* Ge3Sn3C2 (Cm): r2SCAN lowest optical phonon at the zone centre (negative if imaginary) 43.88 cm⁻¹